Simulation summary

formula, case, method, remark, equilibrium charge state for E_F = E_VBM of a-Hf0.5Zr0.5O2 [e], stable charge state at the CBM of amorphous Hf0.5Zr0.5O2 [e]
vacant O site near the boundary between non-crystalline Hf0.5Zr0.5O2 and non-crystalline SiO2, "d_int = 1.2 Å (in a-Hf0.5Zr0.5O2, from interface #1)", HSE06, one site in one model; shallow levels aren't counted; a nearby site is lower; a lower state of another sort isn't counted; a lower structure may be missing, 2, 0.00